Computed values

Formula; Space group; Case; Method; Remark; Result
HfO2/SiO2 on Si(001) (model 2); -; "O atom (bonded to 2 Si at 1.61 to 1.72 Å with an angle of 159°; 1.7 Å from the defect's centre; 0.1 Å into the amorphous SiO2 from the Si/SiO2 interface at the channel's upper face) at a Si dangling bond (backed by two Si and one O) (charge -1; 0.2 Å into the Si from the Si/SiO2 interface at the channel's upper face) in a stack"; r2SCAN ΔSCF on HSE06 geometries; "atoms' shifts narrowly missed their lab check; one small model of the interface"; O 1s core-level shift (CLS) referenced to the mean binding energy within the a-SiO2 on the channel's upper side in the absence of the defect -2.21 eV
clean RuAl(110); -; "O atom (in C5MoO5; bonded to C, and to Ru of the surface; one of 2 alike) of reacted Mo(CO)6 (split into C5MoO5 (on Al and Ru) and CO (on Al and Ru)), surface coverage 1.00 nm⁻²"; r2SCAN ΔSCF on r2SCAN+rVV10 geometries; "not checked against measurements; other products may be lower"; "O 1s XPS chemical shift (work function of the adsorbate-free surface added) from O bound to C in gas-phase molybdenum hexacarbonyl -4.28 eV; initial-state part of the O 1s shift (relative to O bonded to C in gaseous hexacarbonylmolybdenum, after adding the adsorbate-free surface's work function) -1.26 eV; final-state (screening) part of the O 1s shift (relative to O bonded to C in gaseous hexacarbonylmolybdenum, after adding the adsorbate-free surface's work function) -3.02 eV"
amorphous phase of InGaZnO4 (270 K/ps quench); -; "O atom (neighbours Zn at 1.98 Å (which has 4 O), Zn at 1.98 Å (5 O), In at 2.08 Å (4 O), Zn at 2.19 Å (4 O); 3.14 Å from the defect) at an O vacancy holding one H (charge -1; as H on metal; the missing O was bonded to 2 In and 1 Ga; nearest metals Ga at 1.6 Å, In at 2.1 Å, In at 2.7 Å, Ga at 3.5 Å and Ga at 3.6 Å)"; LAK ΔSCF on r2SCAN geometries; "not checked against measurements; a learned potential made the glass; it may ionize in a larger cell; metals trap two of the electrons, and in HSE06 such forms are almost never as stable as charge +1; without the cell's charged background, about 0.2 eV higher per unit of positive charge"; O 1s XPS binding energy shift vs. the mean over O atoms in the defect-free film -0.40 eV
SiO2 on Si(001) (model 3); -; "O atom (bonded to 2 Si at 1.61 to 1.62 Å with an angle of 136°; 5.3 Å into the amorphous SiO2 from the interface) in a stack"; PBEsol ΔSCF on HSE06 geometries; "atoms' shifts narrowly missed their lab check; one small model of the interface"; "core-level shift (CLS) of O 1s from its mean binding energy at interior sites of the amorphous SiO2 -0.04 eV; initial-state contribution to the O 1s core-level shift relative to the mean line inside the amorphous SiO2 -0.04 eV; ΔBE(O 1s) from final-state screening (vs. a-SiO2 interior average) 0.00 eV"
am-In2O3; -; "O atom (neighbours In at 2.08 Å (which has 5 O), In at 2.09 Å (6 O), In at 2.21 Å (5 O); 3.62 Å from the defect) at an O vacancy holding one H (charge +1; as H on metal; the missing O was bonded to 3 In; nearest metals In at 2.1 Å, In at 2.3 Å, In at 3.1 Å, In at 3.7 Å and In at 3.9 Å)"; LAK ΔSCF on r2SCAN geometries; "not checked against measurements; a learned potential made the glass; includes a lasting rearrangement of the glass; without the cell's charged background, about 0.2 eV higher per unit of positive charge"; O 1s XPS binding energy shift vs. the mean over O atoms in the defect-free film -0.25 eV
amorphous HfO2 and amorphous SiO2 between TiN(001) electrodes with 1.7 more O per nm²; -; "O atom (bonded to 1 Al at 1.89 Å, 2 Hf at 2.07 to 2.16 Å and 1 Ti at 2.22 Å; bonded to the added Al; 2.1 Å into the amorphous HfO2 from the electrode's outer plane) at Al on N's site (2.3 Å into the amorphous HfO2 from the electrode's outer plane) in a stack"; LAK ΔSCF on r2SCAN geometries; "atoms' shifts narrowly missed their lab check; one small model of the interface; includes a wider rearrangement of the stack; atoms move off their sites"; O 1s binding energy shift with respect to the same atom without the defect 1.31 eV
clean Y2O3(111) (bixbyite, space group Ia-3); -; "O atom (in ClMoO2; bonded to Mo, and to Y of the surface) of reacted MoO2Cl2 (split into ClMoO2 (on O and Y) and Cl (on Y)), surface coverage 0.52 nm⁻²"; PBEsol ΔSCF on r2SCAN+rVV10 geometries; "not checked against measurements; other products may be lower; less sure, as electrons probably drifted into a level that the hole pulls down"; O 1s binding energy shift relative to O bonded to Mo in gas-phase MoO2Cl2 -3.49 eV
alpha-quartz SiO2; P3221, trigonal; Br incorporated on the O sublattice (BrO), charge +1, atom: O with 2 Si at 1.58 to 1.65 Å, 3.2 Å from the defect; PBEsol ΔSCF on r2SCAN geometries; such values missed their lab check; O 1s core-level binding energy shift from the defect-free crystal 1.31 eV